First-principles data

tetragonal Ba<sub>4</sub>ZnAl [P4/mmm, no. 123]
functional: PET-OMat-S (machine-learned potential)
remark: without LO-TO splitting
maximum zone-center phonon frequency (no LO-TO splitting): 163 1/cm

monoclinic Sr<sub>2</sub>IrCd [Cm, no. 8], +2.25% equibiaxial strain in (001)
functional: MACE-MPA-0 (machine-learned potential)
remark: without LO-TO splitting
maximum zone-center phonon frequency (no LO-TO splitting): 149 1/cm

trigonal SnPtS<sub>2</sub>Se<sub>2</sub> [P-3m1, no. 164], +2% equibiaxial strain in (0001)
functional: r²SCAN+D3(BJ)
remark: without LO-TO splitting
maximum zone-center phonon frequency (no LO-TO splitting): 328 1/cm

TiNi2 [Fd-3m], +0.8% uniaxial strain along [001]
functional: PBEsol
remark: without LO-TO splitting
maximum zone-center phonon frequency (no LO-TO splitting): 418 1/cm

hexagonal ordered W<sub>0.5</sub>Mo<sub>0.5</sub>S<sub>2</sub> [P-6m2, no. 187]
functional: rVV10
remark: without LO-TO splitting
maximum zone-center phonon frequency (no LO-TO splitting): 444 1/cm

trigonal CsYHgBr<sub>6</sub> [P312, no. 149], P = 1 GPa
functional: PBEsol
remark: without LO-TO splitting
maximum zone-center phonon frequency (no LO-TO splitting): 204 1/cm

RuCo3Ni2 [P3m1]
functional: r2SCAN
remark: without LO-TO splitting
maximum zone-center phonon frequency (no LO-TO splitting): 299 1/cm

cubic Pt<sub>7</sub>Sb [Fm-3m, no. 225]
functional: GFN1-xTB (tight binding)
remark: without LO-TO splitting
maximum zone-center phonon frequency (no LO-TO splitting): 196 1/cm

sphalerite-type cadmium(II) selenide, under uniaxial strain of -1.6% in the [111] direction
functional: PBEsol
remark: without LO-TO splitting
maximum zone-center phonon frequency (no LO-TO splitting): 170 1/cm
experimental value: unstrained CdSe (zincblende, F-43m): zone-centre TO phonon = 169 cm⁻¹ (300 K)

Co2AlGe [P4/mmm], on the lattice of Co2AlSi
functional: PBEsol
remark: without LO-TO splitting
maximum zone-center phonon frequency (no LO-TO splitting): 396 1/cm

Sr3Al2As3P [C2], +1.2% uniaxial strain along [100]
functional: r2SCAN
remark: without LO-TO splitting
maximum zone-center phonon frequency (no LO-TO splitting): 389 1/cm

tetragonal ordered InP<sub>0.2</sub>As<sub>0.8</sub> [I-4m2, no. 119]
functional: PET-OMAD-S (machine-learned potential)
remark: without LO-TO splitting
maximum zone-center phonon frequency (no LO-TO splitting): 302 1/cm

RbBeCl3 [Cmc21]
functional: r2SCAN
remark: without LO-TO splitting
maximum zone-center phonon frequency (no LO-TO splitting): 625 1/cm

Sc4In3N7 [R-3m]
functional: PET-OMat-S (machine-learned potential)
remark: without LO-TO splitting
maximum zone-center phonon frequency (no LO-TO splitting): 612 1/cm

orthorhombic YZn<sub>3</sub>Cu<sub>2</sub> [Cmmm, no. 65]
functional: r2SCAN
remark: without LO-TO splitting
maximum zone-center phonon frequency (no LO-TO splitting): 252 1/cm

orthorhombic AuS<sub>2</sub>Br [C222<sub>1</sub>, no. 20]
functional: r²SCAN+D3(BJ)
remark: without LO-TO splitting
maximum zone-center phonon frequency (no LO-TO splitting): 640 1/cm

tetragonal TiTa<sub>2</sub>Si<sub>2</sub> [P4/mbm, no. 127]
functional: PET-MAD-S 1.6 (machine-learned potential)
remark: without LO-TO splitting
maximum zone-center phonon frequency (no LO-TO splitting): 473 1/cm

orthorhombic Cr<sub>2</sub>Ni [Fmmm, no. 69]
functional: HSE06
remark: without LO-TO splitting
maximum zone-center phonon frequency (no LO-TO splitting): 342 1/cm

rhombohedral Sc<sub>6</sub>WO<sub>12</sub> [R-3, no. 148]
functional: SevenNet-0 (machine-learned potential)
remark: without LO-TO splitting
maximum zone-center phonon frequency (no LO-TO splitting): 780 1/cm

Pb2CdSn2S5 [R-3m], +1.5% biaxial strain in the (0001) plane, other dimensions held
functional: PBEsol
remark: without LO-TO splitting
maximum zone-center phonon frequency (no LO-TO splitting): 230 1/cm

monoclinic NaLiAu<sub>2</sub>F<sub>8</sub> [C2/m, no. 12]
functional: SevenNet-0 (machine-learned potential)
remark: without LO-TO splitting
maximum zone-center phonon frequency (no LO-TO splitting): 557 1/cm

CrB-type niobium monoboride
functional: PET-OMat-S (machine-learned potential)
remark: without LO-TO splitting
maximum zone-center phonon frequency (no LO-TO splitting): 591 1/cm

orthorhombic Au<sub>4</sub>AgSn<sub>3</sub> [Pmm2, no. 25], under uniaxial strain of -2% in the [001] direction
functional: PET-OMat-S (machine-learned potential)
remark: without LO-TO splitting
maximum zone-center phonon frequency (no LO-TO splitting): 165 1/cm

Bi4SOSe2Cl4 [No. 8]
functional: PET-OMat-S+D3(BJ) (machine-learned potential)
remark: doubtful: it relaxed to a cell whose proportions differ from the given one's by over 8%; without LO-TO splitting
maximum zone-center phonon frequency (no LO-TO splitting): 418 1/cm